## pristine Ta(110), surface Ta atom (bonded to H and 10 Ta; level with the adsorbate-free surface's top heavy atom; one of 2 alike) beside reacted OH (split into O (on Ta) and H (on Ta)), adsorption density 0.81 nm⁻²
r²SCAN on r²SCAN+rVV10 geometries results
remark: other products may be lower
Bader charge of Ta (ground state): 0.05 e
Bader charge of Ta (with the core hole, counting its charge): -0.63 e
range of the initial-state Ta 4f7/2 shifts over the like atoms (highest less lowest): 0.05 eV